{"compound": "MnFeIr4Co2", "space_group": "Pmmm", "system": "1 + 1 superlattice", "method": "PBEsol", "calculated band-gap energy [eV]": 0.0}
{"compound": "CoRhIn4", "space_group": "Pmmm", "system": "2 + 2 superlattice", "method": "vdW-DF-cx", "calculated band-gap energy [eV]": 0.0}